## CoPt<sub>3</sub>Sb<sub>8</sub> (space group R-3)
DFT-r2SCAN results
formation energy from the elements: -0.39 eV per atom

## Sr2Pd3Bi5 (space group Cmc21)
r²SCAN+rVV10 results
Pd–Bi nearest-neighbor distance: 2.76 Å
Sr–Pd nearest-neighbor distance: 3.11 Å
Sr–Bi nearest-neighbor distance: 3.36 Å

## Na3Sc2RuO6 (space group C2/m)
DFT-r2SCAN results
magnetic moment per atom: 0.08 μB/atom

## Zr<sub>2</sub>Mn<sub>4</sub>Al<sub>3</sub>C<sub>3</sub> (space group C2/c)
DFT-r2SCAN results
Mn–C nearest-neighbor distance: 1.97 Å
Zr–C nearest-neighbor distance: 2.27 Å
closest Al–Al contact distance: 2.62 Å

## BaFeF<sub>5</sub> (space group C2/c)
r²SCAN+U results
magnetic moment per atom: 0.00 μB/atom

## CaLa<sub>2</sub>Cu<sub>6</sub> (space group P6/mmm)
DFT-r2SCAN results
stiffness coefficient c<sub>11</sub>: 105 GPa
stiffness coefficient c<sub>12</sub>: 75.7 GPa
stiffness coefficient c<sub>13</sub>: 48.4 GPa
stiffness coefficient c<sub>33</sub>: 73.5 GPa
stiffness coefficient c<sub>44</sub>: 16.2 GPa

## La<sub>2</sub>AuGa<sub>10</sub> (space group I4/mmm)
DFT-r2SCAN results
closest Ga–Ga contact distance: 2.45 Å
Au–Ga nearest-neighbor distance: 2.63 Å
La–Ga nearest-neighbor distance: 3.31 Å

## Ca2CoPtN (space group P4/mmm)
DFT-HSE06 results
theoretical band gap: 0.00 eV

## V6Mo5Ni (space group Immm)
DFT-r2SCAN results
imaginary part of the interband dielectric function at 3 eV: 23
imaginary part of the interband dielectric function at 5 eV: 13

## Sc8Ag2Sn (space group C2/m)
DFT-r2SCAN results
total DOS at the Fermi energy calculated with SOC: 0.62 per eV per atom

## SrCa<sub>2</sub>Ag<sub>9</sub> (space group R-3m)
DFT-r2SCAN results
small-sphere absorption in water over the 400–700 nm range: 56 μm²/μm³
small-sphere absorption in water over the 700–1350 nm range: 2.1 μm²/μm³

## ZrNbSi (space group Pnma)
DFT-r2SCAN results
electric field gradient (EFG) V<sub>zz</sub> at zirconium nuclei: 1.31 ×10²¹ V/m²
Zr-site field-gradient asymmetry parameter: 0.17
modulus of the zirconium nuclear quadrupole coupling e²Qq/h: 5.58 MHz
position of the highest-frequency peak in the zirconium NQR spectrum: 1.66 MHz
electric field gradient (EFG) V<sub>zz</sub> at niobium nuclei: -1.93 ×10²¹ V/m²
Nb-site field-gradient asymmetry parameter: 0.84

## ScZr14Ta (space group Amm2)
DFT-r2SCAN results
Zr–Ta nearest-neighbor distance: 2.97 Å
closest Zr–Zr contact distance: 3.02 Å
Sc–Zr nearest-neighbor distance: 3.14 Å

## Y<sub>2</sub>Pd<sub>2</sub>Ge (space group C2/c)
DFT-r2SCAN results
formation energy from the elements: -0.94 eV per atom

## FeSnF6 (space group P-1)
r²SCAN+U results
maximum local spin magnetic moment μ<sub>spin</sub> within a sphere: 3.49 μ_B

## Ca<sub>6</sub>Al<sub>2</sub>Bi (space group Immm)
DFT-r2SCAN results
optical dielectric constant (real part, 633 nm): -0.79
Im(ε) at 633 nm: 13

## BaPd<sub>3</sub>Bi (space group Imma)
r²SCAN+rVV10 results
average Ba Bader charge: 1.35 e
average Pd Bader charge: -0.45 e
average Bi Bader charge: 0.01 e

## VNi<sub>3</sub>Ga<sub>2</sub> (space group P4/mmm)
r²SCAN + spin-orbit coupling results
vanadium orbital moment m<sub>orb</sub> for S ∥ c: -0.004 μ_B
local orbital moment on V for spin quantisation along the a axis: -0.003 μ_B

## Ag5Sc2Cl12 (space group C2/m)
r²SCAN+rVV10 results
formation energy from the elements: -1.41 eV per atom

## TlPb<sub>2</sub>BrCl<sub>4</sub> (space group C2/m)
r²SCAN+rVV10 results
average Tl Bader charge: 0.74 e
average Pb Bader charge: 1.33 e
average Br Bader charge: -0.67 e
average Cl Bader charge: -0.68 e

## La<sub>2</sub>BeSb<sub>4</sub> (space group P-4m2)
r²SCAN+rVV10 results
imaginary part of the interband dielectric function at 0.5 eV: 26
imaginary part of the interband dielectric function at 0.75 eV: 21
imaginary part of the interband dielectric function at 1 eV: 16
imaginary part of the interband dielectric function at 1.25 eV: 12
imaginary part of the interband dielectric function at 1.5 eV: 11
imaginary part of the interband dielectric function at 2 eV: 13

## NaSrTaS4 (space group P21/m)
r²SCAN+rVV10 results
energy separation between the two highest valence bands: 0.15 eV

## Ba<sub>3</sub>Y<sub>2</sub>TcO<sub>9</sub> (space group P-3m1)
DFT-r2SCAN results
mean atomic volume: 15.4 Å^3/atom

## BaPdGe<sub>2</sub> (space group R-3m)
DFT-r2SCAN results
Pd–Ge nearest-neighbor distance: 2.60 Å
Ba–Ge nearest-neighbor distance: 3.35 Å